Calculated properties

With DFT-r2SCAN, we obtain for a neutral Nb vacancy (site 1 of 2) in TiNb2WAl12 in Cmm2 (48-atom cell, from the pure elements) a ΔEf of 2.81 eV. Calculations on a neutral vacancy on the zirconium sublattice in tetragonal Zr2RhNiCu2In2 in P-4m2, No. 115 (relative to the pure elements, supercell of 32 atoms) with SevenNet-l3i5 (machine-learned potential) yield a ΔEf of 1.48 eV.